Simulation summary

With ωB97M-V//r²SCAN+rVV10, we obtain for the reaction Hf(CH3CN)* + 4 F* → Hf vacancy + HfF4(CH3CN)(g) at a top Hf atom (originally bonded to 6 F) on (100) surface of HfF$_{4}$ (lateral cell area of 1.52 nm²) (remark: not checked against measurements) a desorption energy (E$_{des}$) of the etch product of 4.57 eV.
Calculations on the reaction Zr(acac)* + 3 F* → ZrF3(acac)(g) at the added Zr atom (originally bonded to 6 F) on β-ZrF$_{4}$(100) with one ZrF$_{4}$ adunit (lateral cell area of 1.54 nm²) with RPBE//r²SCAN+rVV10 (remark: not checked against measurements) yield a desorption energy (E$_{des}$) of the etch product of 0.00 eV.
Calculations on the reaction La(CH3CN)* + 3 F* → La vacancy + LaF3(CH3CN)(g) at a top La atom (originally bonded to 9 F) on LaF3(0001) (1.33 nm² cell) with ωB97M-V//r²SCAN+rVV10 (remark: not checked against measurements) yield a desorption energy (E$_{des}$) of the etch product of 6.25 eV.
Calculations on the reaction ZrH2* + 2 F* → Zr vacancy + ZrH2F2(g) at a top Zr atom (originally bonded to already come out onto the surface, 6.4 Å from its site, and has 6 F) on F-covered monoclinic ZrO$_{2}$($\bar{1}$11), 18.0 F atoms/nm² (with surface reconstruction, 1.33 nm² surface cell) with ωB97M-V//r²SCAN+rVV10 (remark: not checked against measurements; includes a rearrangement of the surface; the surface has many rebuilt forms, and lower ones may exist; the surface is metastable, as it has a lower form) yield a desorption energy (E$_{des}$) of the etch product of 2.98 eV.
With ωB97M-V//r²SCAN+rVV10, we obtain for the reaction ZnCl2(N2H4)* + 2 H* (on O) → Zn vacancy holding 2 H + ZnCl2(N2H4)(g) at a top Zn atom (originally bonded to 3 O) on clean w-ZnO(10$\bar{1}$0) (lateral cell area of 1.34 nm²) (remark: not checked against measurements; a state may be metastable) a desorption energy (E$_{des}$) of the etch product of 3.82 eV.
Calculations on the reaction Al(hfac)3* + 3 H* (on O) → Al vacancy holding 3 H + Al(hfac)3(g) at a top Al atom (originally bonded to 3 O) on bare amorphous Al2O3 (1.11 nm² cell) with HSE06-D3(BJ)//r²SCAN+rVV10 (remark: not checked against measurements; a state may be metastable; crowded by its periodic images; one patch of a glass that a learned potential made) yield a desorption energy (E$_{des}$) of the etch product of 1.94 eV.
With HSE06-D3(BJ)//r²SCAN+rVV10, we obtain for the reaction CuBr* + Cl* → Cu vacancy + CuClBr(g) at a top Cu atom (originally bonded to 4 Cl) on (001) surface of CuCl$_{2}$ (lateral cell area of 1.67 nm²) (remark: not checked against measurements; a lower magnetic state may exist; its electronic state is in doubt) a desorption energy (E$_{des}$) of the etch product of 3.68 eV.
Calculations on the reaction Hf(hfac)2* + 2 F* → Hf vacancy + HfF2(hfac)2(g) at a top Hf atom (originally bonded to 5 F and 1 O) on amorphous HfO$_{2}$ with 6.7 F/nm² (lateral cell area of 1.19 nm²) with ωB97M-V//r²SCAN+rVV10 (remark: not checked against measurements; crowded by its periodic images; one patch of a glass that a learned potential made; the surface is metastable, as it has a lower form) yield a desorption energy (E$_{des}$) of the etch product of 4.77 eV.
Calculations on the reaction Ga(hfac)2* + F* → Ga vacancy + GaF(hfac)2(g) at a top Ga atom (originally bonded to 6 F) on six-coordinated surface site of GaF$_{3}$(01$\bar{1}$2) (lateral cell area of 2.01 nm²) with RPBE//r²SCAN+rVV10 (remark: not checked against measurements; a state may be metastable) yield a desorption energy (E$_{des}$) of the etch product of -0.84 eV.
With HSE06-D3(BJ)//r²SCAN+rVV10, we obtain for the reaction GaCl3(CO)2* + 3 H* (on O) → Ga vacancy holding 3 H + GaCl3(CO)2(g) at a top Ga atom (originally bonded to 3 O) on clean β-Ga$_{2}$O$_{3}$(010) (lateral cell area of 1.37 nm²) (remark: not checked against measurements; a state may be metastable; the surface is metastable, as it has a lower form) a desorption energy (E$_{des}$) of the etch product of 2.91 eV.
With r²SCAN+rVV10, we obtain for the reaction YCl* + 2 F* → Y vacancy + YF2Cl(g) at a top Y atom (originally bonded to 8 F) on YF3(010) (1.66 nm² cell) (remark: not checked against measurements) a desorption energy (E$_{des}$) of the etch product of 6.45 eV.
With r²SCAN+rVV10, we obtain for the reaction Sc(PMe3)* + 3 F* → Sc vacancy + ScF3(PMe3)(g) at a top Sc atom (originally bonded to 5 F) on five-coordinate site of ScF$_{3}$(100) (lateral cell area of 1.62 nm²) (remark: not checked against measurements; the vacancy's form may be peculiar to r2SCAN+rVV10) a desorption energy (E$_{des}$) of the etch product of 5.74 eV.
With r²SCAN+rVV10, we obtain for the reaction AlI3* → Al vacancy + AlI3(g) at a top Al atom (originally bonded to 5 F) on α-AlF$_{3}$(01$\bar{1}$2) (CN = 5 site) (lateral cell area of 1.92 nm²) (remark: not checked against measurements; a state may be metastable) a desorption energy (E$_{des}$) of the etch product of 2.59 eV.
With ωB97M-V//r²SCAN+rVV10, we obtain for the reaction In(CH3COO)3* + 3 H* (on O) → In vacancy holding 3 H + In(CH3COO)3(g) at a top In atom (originally bonded to 5 O) on clean In$_{2}$O$_{3}$(111), bixbyite (D5_3) structure (lateral cell area of 1.78 nm²) (remark: not checked against measurements; a state may be metastable) a desorption energy (E$_{des}$) of the etch product of 4.11 eV.
With ωB97M-V//r²SCAN+rVV10, we obtain for the reaction Ni(CH3CN)2* + 2 Cl* → Ni vacancy + NiCl2(CH3CN)2(g) at a top Ni atom (originally bonded to 5 Cl) on NiCl2(10-14) (1.44 nm² cell) (remark: not checked against measurements; another spin state is close in energy) a desorption energy (E$_{des}$) of the etch product of 2.59 eV.
With HSE06-D3(BJ)//r²SCAN+rVV10, we obtain for the reaction CoI* + Cl* → Co vacancy + CoClI(g) at a top Co atom (originally bonded to 5 Cl) on (10$\bar{1}$4) surface of CoCl$_{2}$ (lateral cell area of 1.49 nm²) (remark: not checked against measurements) a desorption energy (E$_{des}$) of the etch product of 3.06 eV.
Calculations on the reaction Zn(TMEDA)* + 2 F* → Zn vacancy + ZnF2(TMEDA)(g) (TMEDA = tetramethylethylenediamine) at a top Zn atom (originally bonded to 5 F) on (110) surface of ZnF$_{2}$ (lateral cell area of 1.65 nm²) with rev-vdW-DF2//r²SCAN+rVV10 (remark: not checked against measurements) yield a desorption energy (E$_{des}$) of the etch product of 3.76 eV.
Calculations on the reaction Mg(NH3)2* + 2 F* → Mg vacancy + MgF2(NH3)2(g) at a top Mg atom (originally bonded to 5 F) on (110) surface of MgF$_{2}$ (lateral cell area of 1.58 nm²) with rev-vdW-DF2//r²SCAN+rVV10 (remark: not checked against measurements; a state may be metastable) yield a desorption energy (E$_{des}$) of the etch product of 4.70 eV.